A Zn atom (bonded to 4 O; 3.41 Å from the defect) at an O vacancy holding two H (charge 0; as two H on metals; the missing O was bonded to 2 In and 2 Zn; nearest metals Zn at 1.9 Å, In at 2.1 Å, In at 2.2 Å, Zn at 3.0 Å and Zn at 3.3 Å) in amorphous indium zinc oxide with an atomic In:Zn ratio of 1:2 was studied in r2SCAN (remark: not checked against measurements; a learned potential made the glass; with the core hole its sign may differ), where its initial-state ΔBE(Zn 1s) vs. the Zn mean in the defect-free film equals 0.19 eV and its initial-state Zn 1s core-level binding energy shift relative to the same atom in the defect-free structure equals 0.04 eV.
Within r2SCAN, a Zn atom (bonded to 4 O; 3.09 Å from the defect) at interstitial H (charge +1; as a hydroxyl; nearest metals Zn at 2.3 Å, In at 2.7 Å, Zn at 2.7 Å, Zn at 2.8 Å and In at 2.8 Å) in amorphous indium zinc oxide with an atomic In:Zn ratio of 1:3 (remark: not checked against measurements; a learned potential made the glass; without the cell's charged background, about 0.2 eV higher per unit of positive charge; with the core hole its sign may differ) is found to have an initial-state ΔBE(Zn 1s) vs. the Zn mean in the defect-free film of -0.29 eV and an initial-state Zn 1s core-level binding energy shift relative to the same atom in the defect-free structure of 0.07 eV.
Within r2SCAN, a Zn atom (bonded to 4 O; to 5 O without the defect; 3.19 Å from the defect) at an O vacancy holding two H (charge 0; as one H on metal and a hydroxyl; the missing O was bonded to 3 In; nearest metals In at 2.0 Å, In at 2.1 Å, In at 2.3 Å, Zn at 3.0 Å and Zn at 3.2 Å) in InGaZnO4 in the amorphous phase (remark: not checked against measurements; a learned potential made the glass; it may ionize in a larger cell; includes a lasting rearrangement of the glass; with the core hole its sign may differ) is found to have an initial-state ΔBE(Zn 1s) vs. the Zn mean in the defect-free film of 0.01 eV and an initial-state Zn 1s core-level binding energy shift relative to the same atom in the defect-free structure of 0.29 eV.
A Zn atom (bonded to 4 O; 3.39 Å from the defect) at interstitial H (charge -1; as H on metal; nearest metals Zn at 1.7 Å, In at 2.1 Å, Zn at 2.3 Å, Ga at 2.6 Å and In at 3.2 Å) in amorphous mixed oxide of indium, gallium and zinc in the atomic proportions 1:1:2 was studied in r2SCAN (remark: not checked against measurements; a learned potential made the glass; usually not the lowest form at this charge; without the cell's charged background, about 0.2 eV higher per unit of positive charge; with the core hole its sign may differ), where its initial-state ΔBE(Zn 1s) vs. the Zn mean in the defect-free film equals -0.17 eV and its initial-state Zn 1s core-level binding energy shift relative to the same atom in the defect-free structure equals -0.03 eV.
A Zn atom (bonded to 4 O; 2.67 Å from the defect) at an O vacancy (charge 0; the missing O was bonded to 2 In and 1 Ga; nearest metals Ga at 1.4 Å, In at 1.8 Å, In at 2.3 Å, Zn at 2.7 Å and Zn at 3.4 Å) in amorphous mixed oxide of indium, gallium and zinc in the atomic proportions 4:2:3 was studied in r2SCAN (remark: not checked against measurements; a learned potential made the glass; with the core hole its sign may differ), where its initial-state ΔBE(Zn 1s) vs. the Zn mean in the defect-free film equals -0.19 eV and its initial-state Zn 1s core-level binding energy shift relative to the same atom in the defect-free structure equals 0.10 eV.
A Zn atom (with a share of the trapped electrons; neighbours O at 2.04, 2.05 and 2.08 Å; nearest metal Zn at 2.70 Å; 1.51 Å from the defect) at an O vacancy (charge 0; the missing O was bonded to 4 Zn; nearest metals Zn at 1.5 Å, Zn at 1.8 Å, Zn at 2.0 Å, Zn at 2.4 Å and Zn at 3.2 Å) in amorphous In-Zn oxide (In:Zn = 1:5) was studied in r2SCAN (remark: not checked against measurements; a learned potential made the glass; with the core hole its sign may differ), where its initial-state ΔBE(Zn 1s) vs. the Zn mean in the defect-free film equals 0.88 eV and its initial-state Zn 1s core-level binding energy shift relative to the same atom in the defect-free structure equals 0.88 eV.
A Zn atom (bonded to 5 O; to 4 O without the defect; 3.55 Å from the defect) at an O vacancy holding one H (charge -1; as H on metal; the missing O was bonded to 2 In and 2 Zn; nearest metals Zn at 1.5 Å, In at 2.1 Å, In at 2.2 Å, Zn at 2.4 Å and In at 3.4 Å) in amorphous In-Ga-Zn oxide (In:Ga:Zn = 2:1:1) was studied in r2SCAN (remark: not checked against measurements; a learned potential made the glass; it may ionize in a larger cell; metals trap two of the electrons, and in HSE06 such forms are almost never as stable as charge +1; without the cell's charged background, about 0.2 eV higher per unit of positive charge; with the core hole its sign may differ), where its initial-state ΔBE(Zn 1s) vs. the Zn mean in the defect-free film equals 0.12 eV and its initial-state Zn 1s core-level binding energy shift relative to the same atom in the defect-free structure equals 0.25 eV.
A Zn atom (bonded to 4 O; 3.91 Å from the defect) at interstitial H (charge -1; as H on metal; nearest metals Zn at 1.6 Å, Zn at 1.8 Å, Zn at 2.6 Å, Ga at 2.9 Å and Zn at 3.2 Å) in amorphous Ga-Zn oxide (Ga:Zn = 1:5) was studied in r2SCAN (remark: not checked against measurements; a learned potential made the glass; usually not the lowest form at this charge; without the cell's charged background, about 0.2 eV higher per unit of positive charge; with the core hole its sign may differ), where its initial-state ΔBE(Zn 1s) vs. the Zn mean in the defect-free film equals -0.17 eV and its initial-state Zn 1s core-level binding energy shift relative to the same atom in the defect-free structure equals -0.19 eV.
Within r2SCAN, a Zn atom (bonded to 4 O; 3.85 Å from the defect) at an O vacancy (charge +2; the missing O was bonded to 1 Ga and 2 Zn; nearest metals Zn at 1.9 Å, Ga at 2.4 Å, Zn at 2.5 Å, Ga at 2.8 Å and Zn at 3.6 Å) in amorphous In-Ga-Zn oxide (In:Ga:Zn = 1:3:6) (remark: not checked against measurements; a learned potential made the glass; without the cell's charged background, about 0.2 eV higher per unit of positive charge; with the core hole its sign may differ) is found to have an initial-state ΔBE(Zn 1s) vs. the Zn mean in the defect-free film of -0.11 eV and an initial-state Zn 1s core-level binding energy shift relative to the same atom in the defect-free structure of -0.01 eV.
A Zn atom (bonded to 4 O; 3.96 Å from the defect) at interstitial H (charge -1; as H on metal; nearest metals In at 1.8 Å, Ga at 2.2 Å, Zn at 2.3 Å, In at 3.1 Å and In at 3.3 Å) in amorphous mixed oxide of indium, gallium and zinc in the atomic proportions 3:1:2 was studied in r2SCAN (remark: not checked against measurements; a learned potential made the glass; usually not the lowest form at this charge; without the cell's charged background, about 0.2 eV higher per unit of positive charge; with the core hole its sign may differ), where its initial-state ΔBE(Zn 1s) vs. the Zn mean in the defect-free film equals -0.06 eV and its initial-state Zn 1s core-level binding energy shift relative to the same atom in the defect-free structure equals -0.14 eV.
A Zn atom (bonded to 3 O and 1 H; to 4 O without the defect; 1.75 Å from the defect) at interstitial H (charge -1; as H on metal; nearest metals Zn at 1.7 Å, Zn at 1.8 Å, Zn at 2.2 Å, Zn at 2.7 Å and Zn at 2.9 Å) in amorphous mixed oxide of indium, gallium and zinc in the atomic proportions 1:1:4 was studied in r2SCAN (remark: not checked against measurements; a learned potential made the glass; usually not the lowest form at this charge; without the cell's charged background, about 0.2 eV higher per unit of positive charge; with the core hole its sign may differ), where its initial-state ΔBE(Zn 1s) vs. the Zn mean in the defect-free film equals 0.33 eV and its initial-state Zn 1s core-level binding energy shift relative to the same atom in the defect-free structure equals 0.29 eV.
Within r2SCAN, a Zn atom (bonded to 4 O; 3.98 Å from the defect) at interstitial H (charge -1; as H on metal; nearest metals Zn at 1.7 Å, Zn at 1.9 Å, Ga at 2.4 Å, Ga at 3.2 Å and Zn at 3.3 Å) in amorphous gallium zinc oxide with an atomic Ga:Zn ratio of 1:1 (remark: not checked against measurements; a learned potential made the glass; usually not the lowest form at this charge; without the cell's charged background, about 0.2 eV higher per unit of positive charge; with the core hole its sign may differ) is found to have an initial-state ΔBE(Zn 1s) vs. the Zn mean in the defect-free film of 0.08 eV and an initial-state Zn 1s core-level binding energy shift relative to the same atom in the defect-free structure of 0.10 eV.
Within r2SCAN, a Zn atom (bonded to 4 O and 1 H; to 4 O without the defect; 1.86 Å from the defect) at an O vacancy holding two H (charge +2; as one H on metal and a hydroxyl; the missing O was bonded to 2 In and 1 Zn; nearest metals Zn at 1.9 Å, In at 2.0 Å, In at 2.3 Å, In at 3.2 Å and In at 3.4 Å) in amorphous In-Zn oxide (In:Zn = 1:1) (remark: not checked against measurements; a learned potential made the glass; without the cell's charged background, about 0.2 eV higher per unit of positive charge; with the core hole its sign may differ) is found to have an initial-state ΔBE(Zn 1s) vs. the Zn mean in the defect-free film of 0.69 eV and an initial-state Zn 1s core-level binding energy shift relative to the same atom in the defect-free structure of 0.60 eV.
Within r2SCAN, a Zn atom (bonded to 5 O; 2.91 Å from the defect) at an O vacancy (charge 0; the missing O was bonded to 2 In, 1 Ga and 1 Zn; nearest metals Ga at 1.7 Å, In at 2.1 Å, In at 2.4 Å, Zn at 2.7 Å and Zn at 2.9 Å) in amorphous mixed oxide of indium, gallium and zinc in the atomic proportions 2:1:3 (remark: not checked against measurements; a learned potential made the glass; it may ionize in a larger cell; with the core hole its sign may differ) is found to have an initial-state ΔBE(Zn 1s) vs. the Zn mean in the defect-free film of -0.18 eV and an initial-state Zn 1s core-level binding energy shift relative to the same atom in the defect-free structure of 0.12 eV.
A Zn atom (bonded to 4 O; 3.24 Å from the defect) at an O vacancy (charge 0; the missing O was bonded to 1 Ga and 2 Zn; nearest metals Ga at 1.6 Å, Zn at 1.7 Å, Zn at 1.7 Å, Zn at 3.0 Å and Zn at 3.2 Å) in amorphous mixed oxide of indium, gallium and zinc in the atomic proportions 5:1:3 was studied in r2SCAN (remark: not checked against measurements; a learned potential made the glass; with the core hole its sign may differ), where its initial-state ΔBE(Zn 1s) vs. the Zn mean in the defect-free film equals 0.38 eV and its initial-state Zn 1s core-level binding energy shift relative to the same atom in the defect-free structure equals -0.03 eV.
Within r2SCAN, a Zn atom (bonded to 4 O; 2.62 Å from the defect) at interstitial H (charge -1; as a hydroxyl; nearest metals Ga at 2.4 Å, In at 2.4 Å, Zn at 2.6 Å, In at 2.8 Å and In at 3.1 Å) in amorphous mixed oxide of indium, gallium and zinc in the atomic proportions 10:1:1 (remark: not checked against measurements; a learned potential made the glass; metals trap two of the electrons, and in HSE06 such forms are almost never as stable as charge +1; includes a lasting rearrangement of the glass; without the cell's charged background, about 0.2 eV higher per unit of positive charge; with the core hole its sign may differ) is found to have an initial-state ΔBE(Zn 1s) vs. the Zn mean in the defect-free film of 0.26 eV and an initial-state Zn 1s core-level binding energy shift relative to the same atom in the defect-free structure of 0.23 eV.
A Zn atom (bonded to 4 O; 3.46 Å from the defect) at interstitial H (charge -1; as H on metal; nearest metals In at 1.9 Å, In at 2.0 Å, Zn at 3.1 Å, Zn at 3.2 Å and In at 3.3 Å) in amorphous mixed oxide of indium, gallium and zinc in the atomic proportions 2:1:2 was studied in r2SCAN (remark: not checked against measurements; a learned potential made the glass; the structure isn't a minimum in HSE06; usually not the lowest form at this charge; without the cell's charged background, about 0.2 eV higher per unit of positive charge; with the core hole its sign may differ), where its initial-state ΔBE(Zn 1s) vs. the Zn mean in the defect-free film equals -0.41 eV and its initial-state Zn 1s core-level binding energy shift relative to the same atom in the defect-free structure equals 0.06 eV.
A Zn atom (bonded to 5 O; 3.49 Å from the defect) at an O vacancy holding one H (charge +1; as H on metal; the missing O was bonded to 1 In, 1 Ga and 2 Zn; nearest metals Zn at 1.9 Å, In at 2.0 Å, Ga at 2.9 Å, Zn at 3.5 Å and Zn at 3.6 Å) in amorphous mixed oxide of indium, gallium and zinc in the atomic proportions 5:1:6 was studied in r2SCAN (remark: not checked against measurements; a learned potential made the glass; includes a lasting rearrangement of the glass; without the cell's charged background, about 0.2 eV higher per unit of positive charge; with the core hole its sign may differ), where its initial-state ΔBE(Zn 1s) vs. the Zn mean in the defect-free film equals 0.03 eV and its initial-state Zn 1s core-level binding energy shift relative to the same atom in the defect-free structure equals 0.07 eV.
Within r2SCAN, a Zn atom (bonded to 5 O; 2.50 Å from the defect) at an O vacancy (charge +2; the missing O was bonded to 1 In, 1 Ga and 2 Zn; nearest metals In at 2.4 Å, Zn at 2.5 Å, Zn at 2.8 Å, Ga at 3.0 Å and Ga at 3.3 Å) in amorphous In-Ga-Zn oxide (In:Ga:Zn = 1:3:2) (remark: not checked against measurements; a learned potential made the glass; without the cell's charged background, about 0.2 eV higher per unit of positive charge; with the core hole its sign may differ) is found to have an initial-state ΔBE(Zn 1s) vs. the Zn mean in the defect-free film of 0.45 eV and an initial-state Zn 1s core-level binding energy shift relative to the same atom in the defect-free structure of 0.26 eV.
A Zn atom (bonded to 5 O; to 4 O without the defect; 4.00 Å from the defect) at an O vacancy holding one H (charge -1; as H on metal; the missing O was bonded to 2 In and 2 Ga; nearest metals In at 2.0 Å, In at 2.3 Å, Ga at 2.3 Å, Ga at 2.3 Å and In at 2.9 Å) in amorphous mixed oxide of indium, gallium and zinc in the atomic proportions 3:2:1 was studied in r2SCAN (remark: not checked against measurements; a learned potential made the glass; it may ionize in a larger cell; metals trap two of the electrons, and in HSE06 such forms are almost never as stable as charge +1; without the cell's charged background, about 0.2 eV higher per unit of positive charge; with the core hole its sign may differ), where its initial-state ΔBE(Zn 1s) vs. the Zn mean in the defect-free film equals 0.12 eV and its initial-state Zn 1s core-level binding energy shift relative to the same atom in the defect-free structure equals -0.24 eV.
Within r2SCAN, a Zn atom (neighbours O at 1.90, 1.91 and 1.99 Å; nearest metal Zn at 2.94 Å; 2.82 Å from the defect) at interstitial H (charge +1; as a hydroxyl; nearest metals Zn at 2.4 Å, Ga at 2.6 Å, Ga at 2.6 Å, Zn at 2.8 Å and Zn at 2.8 Å) in amorphous gallium zinc oxide with an atomic Ga:Zn ratio of 5:1 (remark: not checked against measurements; a learned potential made the glass; without the cell's charged background, about 0.2 eV higher per unit of positive charge; with the core hole its sign may differ) is found to have an initial-state ΔBE(Zn 1s) vs. the Zn mean in the defect-free film of 0.67 eV and an initial-state Zn 1s core-level binding energy shift relative to the same atom in the defect-free structure of 0.55 eV.